DFT results

HSEsol run on SrS3 in Aea2 finished: enthalpy of formation = -1.17 eV per atom
r2SCAN meta-GGA run on Mg3Ag2 in R-3m finished: enthalpy of formation = -0.17 eV per atom